r²SCAN predicts that orthorhombic Co11Fe7 (space group Cmmm, No. 65) has a volume of 11 Å³ per atom.